B4 Ti3 [Immm, no. 71], dilute limit of Al doping / r²SCAN / Al solution enthalpy: 1.55 eV / enthalpy of solution of Al at saturation: 2.18 eV / misfit volume of Al: -1.5 Å3
C48 Mg31 Zr1 [Cm, no. 8] / r²SCAN / theoretical density: 2.71 g/cm3 / energy relative to competing phases: 138 meV per atom / cohesion energy: 5.19 eV per atom
YVO4 [I41/amd] / r2SCAN+rVV10 / theoretical density: 4.28 g/cm3 / energy relative to competing phases: -192 meV per atom / cohesion energy: 6.78 eV per atom; vs experiment: density = 4.22 g/cm³ (298 K)
Mg2 N3 Nb1 [C2/m, no. 12] / G0W0@r2SCAN (with r2SCAN's spin-orbit coupling added) / theoretical direct bandgap Eg,dir (G0W0 with SOC): 2.20 eV / theoretical energy difference between the lowest direct and fundamental quasiparticle gaps (G₀W₀ including spin–orbit coupling): 0.38 eV
As2 Fe2 Rb1 [I4/mmm, no. 139] / r²SCAN / shear modulus of elasticity: 24 GPa / E-modulus: 59 GPa
B3 La1 Mg1 O7 [Cmme, no. 67] / HSE06 / theoretical E_gap: 6.10 eV
Ba1 K1 P1 S4 [Pnma, no. 62] / DD-r2SCANH with spin-orbit coupling / DD-r²SCANH direct–fundamental gap difference Eg,dir − Eg: 0.00 eV
Cr1 Rh3 [Pm3̄m, no. 221], neutral Cr vacancy (V_Cr), Cr-rich conditions / r²SCAN / defect formation energy: 2.35 eV
Pd1 Si1 Zr4(102) [P4/mcc, no. 124] / r²SCAN / surface energy σ: 1.99 J/m2
Ca1 Cu12 [I4/mmm, no. 139] / r²SCAN / magnetic moment: 0.00 μ_B/atom
Bi1 Cu1 S1 [Pnma, no. 62] / HSE06 / theoretical E_gap: 0.36 eV
Fe3Ir5 [Cmmm], (111) surface / r²SCAN / surface energy σ: 2.69 J/m2